Calculated properties

Formula; System; Theory; Wiberg bond order from Mg to the ligand's phosphoryl O; Wiberg bond order from Mg to water
water-solvated [Mg(C2H6O7P2)(H2O)4] complex; "octahedral, singlet, ligand bound by 2 phosphoryl O, protonated at alcohol O and phosphoryl O ×2; ligand, in any protonation state: 1-hydroxyethane-1,1-diphosphonate"; ωB97M-V/SMD//B3LYP-D4 with no outer waters; 0.11; 0.09